At the r2SCAN+rVV10 level, Ba2GaZrTe5 (Cmc2_1) shows a band centre from the Fermi level (filled shells, Zr 4d) of -3.00 eV, an electrons per atom (filled shells, Te 5s) of 1.8, a band centre from the Fermi level (filled shells, Te 5s) of -11.60 eV, an electrons per atom (filled shells, Te 5p) of 4.8 and a band centre from the Fermi level (filled shells, Te 5p) of -3.13 eV. At the DFT (r2SCAN) level, Ca2AgAu4Sn3 (P-4m2) shows an interband ε2 (3 eV) of 9.5 and an interband ε2 (5 eV) of 5.5. At the hybrid DFT (HSE06) level, MgTi14O25 (C2/c) shows a computed band gap of 1.16 eV. According to DFT (r2SCAN), 237Np Mössbauer spectroscopy of Cs2Np3O8(SeO3)2 (P-1) has a mean isomer shift against NpAl2 of -48 mm/s. According to DFT (r2SCAN), Ti2Rh5Pt (Pbam) has an absorption of a small sphere in water (400 to 700 nm) of 6.2 μm²/μm³ and an absorption of a small sphere in water (700 to 1350 nm) of 2.8 μm²/μm³. According to r2SCAN+rVV10, C24H21F2NO3 (P1) has a nearest neighbours (H–O) of 0.99 Å, a nearest neighbours (H–N) of 1.02 Å, a nearest neighbours (C–H) of 1.08 Å, a nearest neighbours (C–O) of 1.24 Å, a nearest neighbours (C–F) of 1.35 Å and a nearest neighbours (C–C) of 1.38 Å. According to DFT (r2SCAN), Ca2BeSi2O7 (P-421m) has a distance to the next valence band of 0.00 eV. At the r2SCAN+rVV10 shifted to the HSE06 gap level, RbTlSnCl4 (I4mm) shows a refractive index at 589 nm (across c) of 2.54 and a refractive index at 589 nm (along c) of 2.07. According to DFT (r2SCAN), BaMgAg4Zn2 (R-3m) has an interband ε2 (0.5 eV) of 101, an interband ε2 (0.75 eV) of 58, an interband ε2 (1 eV) of 33, an interband ε2 (1.25 eV) of 25, an interband ε2 (1.5 eV) of 18 and an interband ε2 (2 eV) of 7.2. At the DFT (r2SCAN) level, CuNi2Se4 (Cmmm) shows a states at the Fermi level per eV per atom of its element (Cu 3d) of 0.23, a states at the Fermi level per eV per atom of its element (Ni 3d) of 0.38 and a states at the Fermi level per eV per atom of its element (Se 4p) of 0.36. At the DFT (r2SCAN) level, LaYCuZn (P4mm) shows a mean Bader charge (La) of 1.13 e, a mean Bader charge (Y) of 1.50 e, a mean Bader charge (Cu) of -1.38 e and a mean Bader charge (Zn) of -1.25 e. According to DFT (r2SCAN), Ta2V3Cu (P6_3/mmc) has a quadrupole coupling size (V) of 4.22 MHz, a highest NQR line (V) of 0.876 MHz, a field gradient Vzz (Cu) of 1.79 ×10²¹ V/m², a field gradient's asymmetry (Cu) of 0.00, a quadrupole coupling size (Cu) of 9.54 MHz and a highest NQR line (Cu) of 4.77 MHz.